DFT results

According to r2SCAN+rVV10, an In atom (bonded to 6 N) of gaseous tris(N,N'-diisopropylformamidinato)indium (In(iPr-fmd)3) (isolated molecule) has a shortest In–N bond length of 2.25 Å and a maximum In–N bond length of 2.27 Å.